Calculated properties

We ran HSE06 on O at an interstitial site in amorphous In-Ga oxide (In:Ga = 1:1 at. ratio) (at a site where it rests at charge 0 as a peroxide ion, with O bonded to Ga at 1.89 Å, In at 2.21 Å, and O bonded to In at 2.15 Å, Ga at 2.27 Å, In at 2.37 Å) (remark: a learned potential made the glass; not checked against measurements, and a related check on crystals missed; a single hole may be bound too weakly; one site in one model) and found that its (-/0) level's depth below the conduction band minimum is 0.80 eV, its (2-/-) level's depth below the conduction band minimum is 1.08 eV, its (-/0) level relative to the valence band maximum is 1.77 eV and its (2-/-) level relative to the valence band maximum is 1.48 eV. We ran r²SCAN on H at an interstitial site in amorphous In-Ga oxide (In:Ga = 2:1 at. ratio) (180-atom sample no. 5) (remark: a learned potential made the glass; not checked against measurements; the RPA puts such levels lower in energy) and found that its +1/-1 charge-state transition level measured downward from the CBM (each charge at its preferred site, non-hydride configurations excluded at -1) is -1.24 eV. We ran r²SCAN on fluorine substituting for oxygen in amorphous InGaZnO₄ generated with a cooling rate of 270 K/ps (at an O site originally bonded to Ga at 1.89 Å, Zn at 2.04 Å, Zn at 2.04 Å, Zn at 2.10 Å) (remark: a learned potential made the glass; not checked against measurements; one site in one model; may include the glass's own relaxation; in a larger cell the conduction band may take its electrons; includes a lasting rearrangement of the glass) and found that its (-/+) level's depth below the conduction band minimum is -0.89 eV. We ran HSE06 on N on O's site in amorphous In-Ga-Zn oxide (In:Ga:Zn = 2:1:1) (at an O site originally bonded to Ga at 1.83 Å, Ga at 1.84 Å, Zn at 2.03 Å) (remark: a learned potential made the glass; not checked against measurements, and a related check on crystals missed; the RPA puts such levels lower in energy; one site in one model) and found that its (-/+) level's depth below the conduction band minimum is 0.77 eV. When interstitial H in amorphous In-Ga-Zn oxide (In:Ga:Zn = 5:1:6) (162-atom sample no. 4) is calculated with HSE06 (remark: a learned potential made the glass; not checked against measurements; the RPA puts such levels lower in energy), the +1/-1 charge-state transition level measured downward from the CBM (each charge at its preferred site, non-hydride configurations excluded at -1) is -1.00 eV and the energy of the conduction band minimum relative to the (+1/-1) transition level, between each charge state's most favourable site is -0.70 eV. When a-InGaZnO (In:Ga:Zn = 1:1:2) with one O atom replaced by F (at an O site originally bonded to Ga at 1.90 Å, Zn at 2.08 Å, In at 2.09 Å, Zn at 2.25 Å) is calculated with DD-PBE0 (remark: a learned potential made the glass; not checked against measurements; one site in one model; the ion has left its site, so it's more like an interstitial near a neutral vacancy; includes a lasting rearrangement of the glass), the (-/+) level's depth below the conduction band minimum is 0.17 eV. We ran r²SCAN on a-InGaZnO (In:Ga:Zn = 1:3:6) with one O atom replaced by Cl (at an O site originally bonded to Ga at 1.83 Å, Zn at 2.04 Å, In at 2.13 Å) (remark: a learned potential made the glass; not checked against measurements; one site in one model; in a larger cell the conduction band may take its electrons) and found that its (-/+) level's depth below the conduction band minimum is -0.71 eV. When F on O's site in amorphous In-Ga-Zn oxide (In:Ga:Zn = 2:3:1) (at an O site originally bonded to Ga at 1.86 Å, In at 2.05 Å, Ga at 2.23 Å) is calculated with DD-PBE0 (remark: a learned potential made the glass; not checked against measurements; one site in one model; may include the glass's own relaxation), the (-/+) level's depth below the conduction band minimum is 0.32 eV.